First-principles data

crystal  space group  method  bare electronic specific heat coefficient γ [mJ/(mol K²)]
BaLaSi2  No. 63  r²SCAN  1.84